| Compound | Method | Smallest bond length between C of the adsorbate and Ir of the surface [Å] | Longest C-C bond length in the adsorbate [Å] | Length of the longest C-H bond within the adsorbed species [Å] |
|---|---|---|---|---|
| CHCHCCHC adsorbed on the Ir(100) surface | rev-vdW-DF2 | 1.93 | 1.45 | 1.10 |